DFT results

Task: estimate the transition-state theory on r²SCAN+rVV10 (no better than guessing on published processes) result for the initial uptake of tricarbonyl(cycloheptatriene)molybdenum after the inhibitor pyridine (100 Pa; a full layer wherever it stays) on bare Mo(110) vs. amorphous Si3N4, NH2 and NH densities 4.3 and 4.3 nm⁻² (precursor at 10 Pa) (remark: this method missed its lab check on sticking probabilities; first steps on ideal surfaces, not a film's selectivity; one patch of a glass that a learned potential made; the slab has a lower form; this approach missed its lab check on selectivity; uptake on Mo(110) is rough).
Answer: lg of the substrate-to-substrate uptake rate ratio, Mo(110) divided by Si3N4, T = 150 °C -22.2, lg of the substrate-to-substrate uptake rate ratio, Mo(110) divided by Si3N4, T = 250 °C -18.3 and lg of the substrate-to-substrate uptake rate ratio, Mo(110) divided by Si3N4, T = 350 °C -15.6